Simulation summary

According to r²SCAN, the (10-10) surface of LaAg2Sn (P63/mmc) (12.4 Å film) has a ⟨dNN⟩ of 2.926 Å, a geometric slab thickness excluding atomic radii of 10.78 Å and a minimum interatomic distance of 2.843 Å.
At the HSE06 level, the (101) face of Br2Cl4Fr2Po (I4/mmm) (12.4 Å thick) shows a ⟨dNN⟩ of 2.899 Å, a geometric slab thickness excluding atomic radii of 9.785 Å and a minimum interatomic distance of 2.591 Å.
At the r²SCAN level, the (11-20) face of CGaHf2 (P6_3/mmc) (4.9 Å thick) shows a ⟨dNN⟩ of 2.298 Å, a geometric slab thickness excluding atomic radii of 3.136 Å and a minimum interatomic distance of 2.137 Å.
At the r²SCAN level, the (010) face of Cd2MgO4Zn (C2/m) (7.9 Å thick) shows a ⟨dNN⟩ of 2.104 Å, a geometric slab thickness excluding atomic radii of 6.397 Å and a minimum interatomic distance of 1.976 Å.
According to r2SCAN+D3(BJ), a free-standing 2D crystal of MoS4Ti (Cm) (2-layer) has a ⟨dNN⟩ of 2.403 Å, a z_max − z_min of the atomic positions of 9.185 Å and a mean interlayer distance of 6.050 Å.
At the r²SCAN level, the (100) surface of Mg2AgGaS4 (I-42m) (8.5 Å film) shows a ⟨dNN⟩ of 2.301 Å, a geometric slab thickness excluding atomic radii of 8.777 Å and a minimum interatomic distance of 2.192 Å.
According to r²SCAN, the (100) face of Pb4SnTe5 (Immm) (4.5 Å thick) has a ⟨dNN⟩ of 3.019 Å, a geometric slab thickness excluding atomic radii of 2.275 Å and a minimum interatomic distance of 2.963 Å.
At the r2SCAN+D3(BJ) level, a free-standing 2D crystal of MoS4Ta (Pmma) (2-layer) shows a ⟨dNN⟩ of 2.423 Å, a z_max − z_min of the atomic positions of 9.222 Å and a mean interlayer distance of 6.114 Å.
According to r2SCAN+D3(BJ), a free-standing 2D crystal of CS2V2 (P-3m1) (3-layer) has a ⟨dNN⟩ of 2.180 Å, a z_max − z_min of the atomic positions of 21.99 Å and a mean interlayer distance of 8.349 Å.
At the r²SCAN level, the (100) face of sodium nickel dioxide (Pmmn) (5.6 Å thick) shows a ⟨dNN⟩ of 1.959 Å, a geometric slab thickness excluding atomic radii of 4.418 Å and a minimum interatomic distance of 1.779 Å.
At the HSE06 level, the (001) face of lanthanum orthovanadate (I4_1/a) (11.9 Å thick) shows a ⟨dNN⟩ of 1.826 Å, a geometric slab thickness excluding atomic radii of 10.68 Å and a minimum interatomic distance of 1.671 Å.
At the PBEsol level, the (100) face of CoMnNi2 (I4/mmm) (6.9 Å thick) shows a ⟨dNN⟩ of 2.420 Å, a geometric slab thickness excluding atomic radii of 5.418 Å and a minimum interatomic distance of 2.402 Å.
According to HSE06, the (11-20) face of CdSe2Te3Zn4 (R3m) (8.4 Å thick) has a ⟨dNN⟩ of 2.538 Å, a geometric slab thickness excluding atomic radii of 7.546 Å and a minimum interatomic distance of 2.400 Å.
At the r²SCAN level, the (100) face of As2BaMnO8 (C2/m) (8.1 Å thick) (remark: not the ground state) shows a ⟨dNN⟩ of 1.771 Å, a geometric slab thickness excluding atomic radii of 7.604 Å and a minimum interatomic distance of 1.668 Å.
At the PBEsol level, a slab model of the (10-10) surface of Ag2Ga2MgSr (t ≈ 12 Å, outermost Ag atoms replaced with Hg) shows a ⟨dNN⟩ of 2.778 Å, a z_max − z_min of the atomic positions of 10.74 Å and a nearest-neighbour separation between a substitutional atom and the host film of 2.687 Å.
At the PBEsol level, a slab model of the (11-20) surface of Al2CaPt (thickness t ≈ 9 Å (ordered-cell indices), Ga substitution at the outermost Al sites) shows a ⟨dNN⟩ of 2.599 Å, a z_max − z_min of the atomic positions of 6.767 Å and a nearest-neighbour separation between a substitutional atom and the host film of 2.504 Å.
According to HSE06+D3, a free-standing 2D crystal of hafnium tungstate (P-3m1) (3-layer) has a ⟨dNN⟩ of 1.789 Å, a z_max − z_min of the atomic positions of 19.52 Å and a mean interlayer distance of 6.283 Å.
At the r²SCAN level, the (010) face of AgPtY (Cmcm) (4.8 Å thick) shows a ⟨dNN⟩ of 2.695 Å, a geometric slab thickness excluding atomic radii of 2.984 Å and a minimum interatomic distance of 2.640 Å.
According to r²SCAN, the (110) face of NiRh4 (I4/m) (12.5 Å thick) has a ⟨dNN⟩ of 2.567 Å, a geometric slab thickness excluding atomic radii of 11.36 Å and a minimum interatomic distance of 2.507 Å.
At the r²SCAN level, the (10-10) surface of MgLaAg2 (P63/mmc) (8.3 Å film) shows a ⟨dNN⟩ of 2.904 Å, a geometric slab thickness excluding atomic radii of 6.552 Å and a minimum interatomic distance of 2.791 Å.
At the r²SCAN level, the (100) face of FeSi2Ti2 (P4/mbm) (6.0 Å thick) (remark: doubtful) shows a ⟨dNN⟩ of 2.462 Å, a geometric slab thickness excluding atomic radii of 5.129 Å and a minimum interatomic distance of 2.399 Å.
At the r²SCAN level, the (001) face of CrV3W (C2/m) (17.5 Å thick) shows a ⟨dNN⟩ of 2.507 Å, a geometric slab thickness excluding atomic radii of 16.63 Å and a minimum interatomic distance of 2.355 Å.
According to HSE06, the (110) face of Mg3MoN4 (C2/m) (11.2 Å thick) has a ⟨dNN⟩ of 1.912 Å, a geometric slab thickness excluding atomic radii of 9.776 Å and a minimum interatomic distance of 1.788 Å.
At the r²SCAN level, the (10-10) face of PtSrZn (P-62m) (18.8 Å thick) shows a ⟨dNN⟩ of 2.809 Å, a geometric slab thickness excluding atomic radii of 18.05 Å and a minimum interatomic distance of 2.630 Å.